Computed values

DFT (LDA) gives polar orthorhombic (Pca2_1) HfO2, Y on 6.25% of cation sites, Ti on 3.12% of cation sites, compensating O vacancies on 1.56% of O sites (stress-free, one quasi-random Hf29Y2TiO63 cell) (remark: not checked against measurements) a lattice constant a of 5.180 Å, a lattice parameter b of 4.998 Å and a c-axis length of 5.023 Å.